## Tl₂Hg₃Se₄ (C2/c, #15)
r2SCAN results
cell parameter a: 12.27 Å
lattice parameter b: 6.968 Å
unit cell dimension c: 13.66 Å

## Ba₃Ag₂ (R3̄, #148)
TM results
electronic density of states near the Fermi level (within about 0.4 eV): 1.043 states/eV per atom

## Sr3Al2SnO9 (P-3m1)
PBEsol results
computed electronic band gap: 0.00 eV

## Sc2Mn3ZnCd3 (Cm)
r2SCAN results
average volume per atom: 16.3 Å³ per atom

## germania (GeO₂) (C2/m, #12)
rigid-ion Morse (force field) results
modulus of rigidity (Hill average): 112.0 GPa
Hill Young's modulus E_H: 287.5 GPa
VRH Poisson's ratio: 0.284
polycrystalline longitudinal sound velocity: 7.965 km s⁻¹
S-wave velocity of the polycrystalline material: 4.374 km s⁻¹
θ_D from elastic constants: 676.1 K
measured: GeO2 (amorphous): Poisson's ratio = 0.209 (298 K); GeO2 (amorphous, vitreous): Young's modulus = 43.3 GPa (298 K); GeO2 (rutile, P42/mnm): longitudinal speed of sound = 8.56 km/s (298 K), transverse speed of sound = 4.85 km/s (polycrystal), Debye temperature = 773.3 K (293 K, from elastic constants, Hill average of single-crystal elastic constants, ultrasonic pulse); GeO2 (tetragonal, P42/mnm): shear modulus = 150 GPa (isotropic average)

## wurtzite cadmium sulphide (P6₃mc, #186), titanium dopant on a cadmium site (Ti_{Cd}), 12.5% Ti
r2SCAN results
cell parameter a: 4.153 Å
unit cell dimension c: 6.741 Å
⟨d⟩ from the doped site to its 4 NNs: 2.473 Å
ΔV_atom/V_atom: -0.884 %

## Ti₆C₅O (010) (C2/m, #12), 9.1 Å film
MACE-MPA-0 (machine-learned potential) results
specific surface energy: 3.94 J/m2

## Ga₆P₂As₃Sb (Pmm2, #25), indium dopant on a gallium site (In_{Ga}) (site 1 of 4), 1 in 12
r2SCAN results
cell parameter a: 4.038 Å
lattice parameter b: 12.14 Å
unit cell dimension c: 5.684 Å
⟨d⟩ from the doped site to its 4 NNs: 2.617 Å
ΔV_atom/V_atom: 1.960 %